Simulation summary

HF* → F* + H* on C-precovered Mo(110) (11.6 C/nm²) (1.12 nm² surface supercell) was studied in harmonic transition-state theory on r²SCAN+rVV10//rev-vdW-DF2 (remark: the same calculation in rev-vdW-DF2 missed its lab check on clean surfaces' barriers; the layer has a lower arrangement that the search missed; the surface itself rearranges; counts from the reactant's rearranged layer; the search may have missed a lower arrangement of the layer; may include a further rebuilding of the surface; any barrier to entering the layer is left out), where its log10 of the reactive sticking coefficient at 300 °C, neglecting site blocking by the layer equals -0.2.